Co1 Cu1 Ni1 (space group I4mm) | DFT-PBE | density of states within about 0.2 eV of the Fermi level: 0.858 states/eV per atom | mean Fermi velocity: 3.284 10⁵ m/s | spin polarisation near the Fermi level: -63.07 % | largest spin moment on one atom: 1.644 μB
NbMoC2 (space group Pmm2) | DFT-r2SCAN | density of states within about 0.2 eV of the Fermi level: 0.611 states/eV per atom | mean Fermi velocity: 3.680 10⁵ m/s